Calculations on LaBi2FeO6 (space group R3) with GGA-PBE (remark: doubtful) yield a harmonic mean of the directional hole effective masses of 2.147 m0.

With GGA-PBEsol, we obtain for Ti2ZrHfO8 (space group P2, #3) (uniaxially strained by +1.5% along [010]) a harmonic mean of the directional hole effective masses of 1.553 m0, an energy difference ΔE with respect to the unstrained lattice of 0.963 meV/atom and a σ (uniaxial, tension positive) of 2.070 GPa.

Calculations on Na3SbO4 (space group I-43m) with revTPSS yield a harmonic mean of the directional hole effective masses of 2.203 m0.

Calculations on a 2D sheet of WCu2S2Se2 with PW91 yield a harmonic mean of the directional hole effective masses of 0.517 m0.

With GGA-PBE, we obtain for ScGa2AlO6 (space group R3) (remark: doubtful) a harmonic mean of the directional hole effective masses of 1.991 m0.

Calculations on Ga2PAs (space group Pmn21) with SCAN yield a harmonic mean of the directional hole effective masses of 0.183 m0.

Calculations on YSc2GaN4 (space group P4/mmm) with r²SCAN yield a harmonic mean of the directional hole effective masses of 0.369 m0.

Calculations on CsGeI2Br (space group Pmmm, #47) (+2% equibiaxial strain in (001), other strain components zero) with r²SCAN yield a harmonic mean of the directional hole effective masses of 0.379 m0, an energy difference ΔE with respect to the unstrained lattice of 4.544 meV/atom and an average in-plane normal stress (+ tensile, − compressive) of 0.911 GPa.